Computed values

Mg₈Hg₃ZrS₁₂(01-1) surface (space group P1)
functional: r2SCAN meta-GGA
surface energy: 0.46 J/m2

Sm₃Ir (space group Pnma)
functional: r2SCAN meta-GGA
volume: 28.5 Å³/atom

WBe₃ (space group R-3m)
functional: r2SCAN meta-GGA
net magnetic moment: 0.00 μB/atom

ZnBe₃Te₄ (space group I-42m)
functional: HSE06 hybrid DFT
computed least direct gap: 2.73 eV
computed band gap with spin-orbit coupling: 2.42 eV

Mg2NF (space group I41/amd)
functional: r2SCAN meta-GGA
shear modulus: 79 GPa
Young's modulus: 192 GPa

In₂Ti₅N₃ (space group R-3m)
functional: r2SCAN meta-GGA
formation energy: -1.35 eV/atom

Fe₆Ga(10-17) surface (space group R-3m)
functional: r2SCAN meta-GGA
surface energy: 2.25 J/m2

ScCo₃ (space group Pm-3m)
functional: r2SCAN meta-GGA
computed band gap: 0.00 eV

MnFe₁₄Ge (space group Cmmm)
functional: r2SCAN meta-GGA
largest atomic moment: 3.08 μB
magnetisation: 2.41 T
size of the spin polarisation at Fermi level: 48 %
lead of parallel spins over the best other order: 15 meV per magnetic atom

zincblende beryllium monosulfide (space group F-43m)
functional: r2SCAN meta-GGA
density: 2.36 g/cm³
cohesive energy: 4.60 eV/atom
measured: density 2.36 g/cm³ (ZnS type), cohesive energy 200 kcal/mol (four-coordinate structure)

NaHf₂(AsO₄)₃ (space group R-3c)
functional: HSE06 hybrid DFT
computed least direct gap: 6.23 eV

LiPbI3 (space group R-3)
functional: r²SCAN+rVV10
computed band gap: 3.26 eV